Computed values

Within PBE, the (0001) surface of hexagonal GeO₂ (5.8 Å film) is found to have an E_surf of 1.53 J/m^2.
Within LDA, the (110) surface of chalcopyrite AgGaSe₂ (4.2 Å film) is found to have an E_surf of 0.40 J/m^2.
Within optB88-vdW, the (11-20) surface of Sc3AlN4 (R-3m) (4.6 Å film) (remark: doubtful: it includes the strain energy of another functional's geometry) is found to have an E_surf of 3.21 J/m^2.
The (11-20) surface of AlCu (R-3m) (6.9 Å film) was studied in EAM (force field), where its E_surf equals 1.47 J/m^2.
The (001) surface of HfMo₂Si₆ (C222) (19.5 Å film) was studied in optB88-vdW (remark: doubtful: it includes the strain energy of another functional's geometry), where its E_surf equals 2.10 J/m^2.
The (11-20) surface of MgCdTe2 (P3m1) (6.8 Å film) was studied in PET-OMat-S+D3(BJ) (machine-learned potential), where its E_surf equals 0.40 J/m^2.
The (101̄1) surface of akimotoite (MgSiO₃) (R3̄) (8.0 Å film) was studied in r2SCAN (remark: doubtful: it includes the strain energy of another functional's geometry), where its E_surf equals 1.90 J/m^2.
Within PET-OMat-S (machine-learned potential), the (0001) surface of beta-Sn₃N₄ (P6₃/m) (5.2 Å film) (remark: doubtful: the cell's symmetry or starting geometry may have kept it from a lower structure) is found to have an E_surf of 1.54 J/m^2.
Within r2SCAN, the (110) surface of rock salt AlN (22.9 Å film) (remark: doubtful: it includes the strain energy of another functional's geometry) is found to have an E_surf of 3.54 J/m^2.
Within r2SCAN, the (111) surface of AuCu3-type YSn3 (Pm-3m) (5.4 Å film) is found to have an E_surf of 0.55 J/m^2.
The (001) surface of Sr₂AuC (Cmcm) (5.0 Å film) was studied in MACE-MPA-0 (machine-learned potential), where its E_surf equals 0.42 J/m^2.
The (100) surface of HfO2 (C2/m) (6.3 Å film) was studied in MACE-MPA-0 (machine-learned potential), where its E_surf equals 1.58 J/m^2.
Within MACE-MPA-0 (machine-learned potential), the (112̄0) surface of AuCuSn₂ (P6̄m2) (4.3 Å film) is found to have an E_surf of 0.57 J/m^2.
The (010) surface of Ti₂PtNiSi₂ (Pmc2₁) (14.5 Å film) was studied in r2SCAN (remark: doubtful: it includes the strain energy of another functional's geometry), where its E_surf equals 2.60 J/m^2.
The (110) surface of NbFeSb (F-43m) (8.4 Å film) was studied in r2SCAN (remark: doubtful), where its E_surf equals 2.10 J/m^2.
The (010) surface of GaAlSb₂ (Cm) (11.2 Å film) was studied in PBE, where its E_surf equals 0.30 J/m^2.
The (112̄0) surface of InGaAs₂ (P3m1) (8.4 Å film) was studied in PBE, where its E_surf equals 0.38 J/m^2.
Within PBEsol, the (100) surface of Pb₂SnSeTe₂ (Imm2) (6.7 Å film) is found to have an E_surf of 0.50 J/m^2.
The (100) surface of Sc₃Al₂N₅ (C2/m) (17.6 Å film) was studied in r2SCAN, where its E_surf equals 3.12 J/m^2.
The (110) surface of zinc blende GaP (3.8 Å film) was studied in PBE+D4 (remark: doubtful: it includes the strain energy of another functional's geometry), where its E_surf equals 0.90 J/m^2. Experimentally, it has a surface energy of 1.9 J/m² (zinc-blende, (110) face).
Within PET-MAD-S 1.6 (machine-learned potential), the (110) surface of pyrite-type ZnSe₂ (6.7 Å film) is found to have an E_surf of 0.45 J/m^2.
Within WC, the (110) surface of L10 NiFe (P4/mmm) (3.5 Å film) (remark: doubtful: it includes the strain energy of another functional's geometry) is found to have an E_surf of 2.68 J/m^2.
Within PBE, the (010) surface of HfNbC₂ (Pmmn) (4.6 Å film) is found to have an E_surf of 1.75 J/m^2.
The (101̄0) surface of C14 Laves phase BaMg₂ (16.8 Å film) was studied in PET-MAD-S 1.6 (machine-learned potential), where its E_surf equals 0.48 J/m^2.
The (110) surface of antifluorite Li₂S (8.1 Å film) was studied in RPBE (remark: doubtful: it includes the strain energy of another functional's geometry), where its E_surf equals 0.53 J/m^2.
Within MACE-MPA-0 (machine-learned potential), the (100) surface of HfWTe8 (P422) (19.4 Å film) is found to have an E_surf of 0.09 J/m^2.
The (112̄0) surface of Ga₃AlN₄ (P3m1) (8.0 Å film) was studied in PBE, where its E_surf equals 1.77 J/m^2.
Within LDA, the (010) surface of ZrTiSi₄ (Amm2) (7.2 Å film) (remark: doubtful: it includes the strain energy of another functional's geometry) is found to have an E_surf of 2.28 J/m^2.
Within rigid-ion Morse (force field), the (100) surface of Li2GeO3 (Cmc21) (9.7 Å film) is found to have an E_surf of 0.73 J/m^2.
The (110) surface of CsCl-type SiRu (Pm-3m) (6.2 Å film) was studied in PBEsol, where its E_surf equals 1.99 J/m^2.
The (110) surface of NbAs₂ (C2/m) (9.3 Å film) was studied in PBE (remark: doubtful: it includes the strain energy of another functional's geometry), where its E_surf equals 1.26 J/m^2.
Within Stillinger-Weber (force field), the (112̄0) surface of Zn₂SeTe (R3m) (8.4 Å film) is found to have an E_surf of 0.78 J/m^2.